First-principles data

one N atom replacing one O atom in a-Ga$_2$O$_3$ (site: O, original bonds: O–Ga 1.86 Å, O–Ga 1.89 Å, O–Ga 1.96 Å) was studied in DD-PBE0 (remark: a learned potential made the glass; not checked against measurements, and a related check on crystals missed; one site in one model), where its (+/-) transition level below the conduction band equals 2.33 eV and its (+/-) transition level above the valence band equals 2.55 eV. Within GGA-PBEsol, the band of the bend of OH bonded to two Hf (the highest in wavenumber of 5 such; one mode per cell) at the reacting site after the step O-HfCl3* + H2O → O-HfCl2(OH)* + HCl (earlier: HfCl4 binds at O-H and loses Cl as HCl) on OH-covered monoclinic HfO$_2$($\bar{1}$11) (2.3 terminal OH nm⁻², 2.3 bridging OH nm⁻²) (1.3 nm² supercell) (remark: not checked against measurements; the product may have lower forms) is found to have an infrared band strength per cell for out-of-plane polarisation of 52 km/mol. Within HSE, Ti-site P in tetragonal PTO (each chemical potential set to the energy per atom of the pure element) (remark: a hybrid suits this metal reservoir poorly; not checked against measurements) is found to have a formation energy (E$_F$ = E$_g$/2) of 3.56 eV, an equilibrium charge state for a mid-gap Fermi level of 1 e, an E$_f$(q = +1, E$_F$ = E$_{VBM}$) of 1.99 eV, an E$_f$(q = 0, E$_F$ = E$_{VBM}$) of 4.68 eV and an E$_f$(q = -1, E$_F$ = E$_{VBM}$) of 7.68 eV. the reaction Al(C2H5)3* → Al(C2H5)2* + C2H5* on Al/Ni-terminated NiAl(110) precovered with 3.2 C2H5 per nm² (0.94 nm² surface supercell) was studied in harmonic transition-state theory on optB88-vdW//rev-vdW-DF2 (remark: the same calculation in rev-vdW-DF2 missed its lab check on clean surfaces' barriers; the saddle has no imaginary mode on a rigid slab; may be too fast, as any rise to the separated fragments isn't counted), where its log₁₀ of the forward rate constant k$_f$ (s⁻¹) at 200 °C equals 10.9, its log₁₀ of the forward rate constant k$_f$ (s⁻¹) at 300 °C equals 11.2, its log₁₀ of the forward rate constant k$_f$ (s⁻¹) at 400 °C equals 11.4 and its base-10 logarithm of the reaction probability per incident gas molecule at 300 °C, if not blocked by the layer equals -0.2.